DFT results

| Crystal | Space group | System | expt. | Method | Remark | Result |
|---|---|---|---|---|---|---|
| Tb3SbO7 | Cmcm | - | - | DFT (r2SCAN) | - | mean on site force constant (Tb) 220 N/m; mean on site force constant (Sb) 609 N/m; mean on site force constant (O) 203 N/m |
| Ra3In2O5Cl2 | I4/mmm | - | - | DFT (r2SCAN) | - | rms displacement along one axis at 0 K (Ra) 0.034 Å; rms displacement along one axis at 0 K (In) 0.033 Å; rms displacement along one axis at 0 K (O) 0.065 Å; rms displacement along one axis at 0 K (Cl) 0.059 Å |
| AlAgTeS | I2_12_12_1 | electrons as charge carriers | - | r²SCAN + SOC | - | Seebeck coefficient at 900 K (doping 1e+18 per cm³) -454 μV/K; Seebeck coefficient at 900 K (doping 1e+19 per cm³) -261 μV/K; Seebeck coefficient at 900 K (doping 1e+20 per cm³) -104 μV/K |
| NdRbSe2 | R-3m | positive charge carriers (holes) | - | hybrid DFT (HSE06) | - | highest power factor over relaxation time (300 K) 10 ×10¹⁰ W/(m K² s); highest power factor over relaxation time (600 K) 23 ×10¹⁰ W/(m K² s); highest power factor over relaxation time (900 K) 43 ×10¹⁰ W/(m K² s) |
| MgNiSiO4 | Pnma | - | static permittivity = 6.61 (olivine, ceramic, microwave frequency, 91.1% dense, Hakki-Coleman resonator) | r²SCAN+U and HSE06 | - | static dielectric constant 7 |
| Sn2Li7 | Cmmm | - | - | r²SCAN + SOC | The undoped crystal's own electrons and holes change the coefficient by 10 μV/K or more up to 10²⁰ per cm³ at 300 K, up to 10²¹ at 600 K and up to 10²¹ at 900 K, and the second set's often at heavier doping and lower temperature too. Those values, of which some even have their sign reversed, hang on the overlap, and on giving electrons and holes the same relaxation time. r2SCAN can close a real gap. HSE06 gives these bands no gap | undoped Seebeck coefficient (300 K) -7 μV/K; undoped Seebeck coefficient (600 K) -10 μV/K; undoped Seebeck coefficient (900 K) -9 μV/K |
| Ca3InP3 | Pnma | electrons | - | HSE06 + SOC | - | highest power factor over relaxation time (with a coefficient of at least 100 microvolt per K, 300 K) 5.6 ×10¹⁰ W/(m K² s) |
| CuYS2 | P2_12_12_1 | - | - | DFT (r2SCAN) | - | formation energy -1.6 eV per atom |